DFT results

We ran r2SCAN+rVV10 on Cs3Er2I9 (space group P63/mmc) and found that its mean phonon frequency (Cs) is 37 cm-1, its mean phonon frequency (Er) is 101 cm-1 and its mean phonon frequency (I) is 70 cm-1.
We ran DFT (r2SCAN) on tetragonal SrCaF4 (space group No. 123) and found that its mean phonon frequency (Sr) is 157 cm-1, its mean phonon frequency (Ca) is 213 cm-1 and its mean phonon frequency (F) is 260 cm-1.
When half-Heusler HoPdBi is calculated with DFT (r2SCAN), the mean phonon frequency (Ho) is 104 cm-1, the mean phonon frequency (Pd) is 118 cm-1 and the mean phonon frequency (Bi) is 96 cm-1.
We ran r2SCAN+rVV10 on tetragonal BiAl2Te4 (space group No. 126) and found that its mean phonon frequency (Bi) is 69 cm-1, its mean phonon frequency (Al) is 275 cm-1 and its mean phonon frequency (Te) is 99 cm-1.
We ran DFT (r2SCAN) on MnThSe3 (space group Cmcm) and found that its mean phonon frequency (Mn) is 122 cm-1, its mean phonon frequency (Th) is 92 cm-1 and its mean phonon frequency (Se) is 138 cm-1.
We ran r2SCAN+rVV10 on tetragonal Bi2OS2 (space group No. 129) and found that its mean phonon frequency (Bi) is 86 cm-1, its mean phonon frequency (O) is 358 cm-1 and its mean phonon frequency (S) is 188 cm-1.
We ran r2SCAN+U on monoclinic Y2MnPdO6 (space group No. 14) and found that its mean phonon frequency (Y) is 174 cm-1, its mean phonon frequency (Mn) is 332 cm-1, its mean phonon frequency (Pd) is 183 cm-1 and its mean phonon frequency (O) is 403 cm-1.
When SrGa2Si2O8 feldspar is calculated with DFT (r2SCAN), the mean phonon frequency (Sr) is 113 cm-1, the mean phonon frequency (Ga) is 260 cm-1, the mean phonon frequency (Si) is 596 cm-1 and the mean phonon frequency (O) is 496 cm-1.
When orthorhombic Ti4GaC2 (space group No. 63) is calculated with DFT (r2SCAN), the mean phonon frequency (Ti) is 267 cm-1, the mean phonon frequency (Ga) is 181 cm-1 and the mean phonon frequency (C) is 552 cm-1.
When rhombohedral LiGdSe2 (space group No. 166) is calculated with DFT (r2SCAN), the mean phonon frequency (Li) is 174 cm-1, the mean phonon frequency (Gd) is 104 cm-1 and the mean phonon frequency (Se) is 131 cm-1.
We ran r2SCAN+rVV10 on rhombohedral SnS2 (space group No. 166) and found that its mean phonon frequency (Sn) is 138 cm-1 and its mean phonon frequency (S) is 250 cm-1.
We ran r2SCAN+rVV10 on orthorhombic VO2F (space group No. 62) and found that its mean phonon frequency (V) is 372 cm-1, its mean phonon frequency (O) is 466 cm-1 and its mean phonon frequency (F) is 318 cm-1.
We ran r2SCAN+rVV10 on Cs2GeSe4 (space group C2/m) and found that its mean phonon frequency (Cs) is 54 cm-1, its mean phonon frequency (Ge) is 204 cm-1 and its mean phonon frequency (Se) is 125 cm-1.
We ran r2SCAN+rVV10 on monoclinic Ba2SiTe4 (space group No. 11) and found that its mean phonon frequency (Ba) is 71 cm-1, its mean phonon frequency (Si) is 324 cm-1 and its mean phonon frequency (Te) is 87 cm-1.
When rhombohedral InSbSe2 (space group No. 166) is calculated with r2SCAN+rVV10, the mean phonon frequency (In) is 68 cm-1, the mean phonon frequency (Sb) is 78 cm-1 and the mean phonon frequency (Se) is 101 cm-1.
When rhombohedral ScGaCr2O6 (space group No. 146) is calculated with r2SCAN+U, the mean phonon frequency (Sc) is 291 cm-1, the mean phonon frequency (Ga) is 226 cm-1, the mean phonon frequency (Cr) is 319 cm-1 and the mean phonon frequency (O) is 473 cm-1.
When GeAsTe3 (space group P21/m) is calculated with r2SCAN+rVV10, the mean phonon frequency (Ge) is 117 cm-1, the mean phonon frequency (As) is 116 cm-1 and the mean phonon frequency (Te) is 91 cm-1.
We ran DFT (r2SCAN) on orthorhombic Dy3ReO7 (space group No. 20) and found that its mean phonon frequency (Dy) is 138 cm-1, its mean phonon frequency (Re) is 190 cm-1 and its mean phonon frequency (O) is 430 cm-1.
When rhombohedral NiF3 (space group No. 148) is calculated with r2SCAN+U, the mean phonon frequency (Ni) is 312 cm-1 and the mean phonon frequency (F) is 343 cm-1.
When SrIn2 (space group P63/mmc) is calculated with DFT (r2SCAN), the mean phonon frequency (Sr) is 106 cm-1 and the mean phonon frequency (In) is 99 cm-1.
When RuN2 (space group Pnnm) is calculated with DFT (r2SCAN), the mean phonon frequency (Ru) is 212 cm-1 and the mean phonon frequency (N) is 595 cm-1.
We ran r2SCAN+U on monoclinic NaCr3O8 (space group No. 12) and found that its mean phonon frequency (Na) is 164 cm-1, its mean phonon frequency (Cr) is 398 cm-1 and its mean phonon frequency (O) is 452 cm-1.
We ran r2SCAN+U on Sr3YCr2O8 (space group P1) and found that its mean phonon frequency (Sr) is 151 cm-1, its mean phonon frequency (Y) is 166 cm-1, its mean phonon frequency (Cr) is 329 cm-1 and its mean phonon frequency (O) is 394 cm-1.
We ran DFT (r2SCAN) on monoclinic Cu2GeS3 (space group Cc) and found that its mean phonon frequency (Cu) is 119 cm-1, its mean phonon frequency (Ge) is 192 cm-1 and its mean phonon frequency (S) is 272 cm-1.